Task: estimate the r2SCAN+U result for NbV2O7 [Pa-3].
Answer: states at the Fermi level 0.30 per eV per atom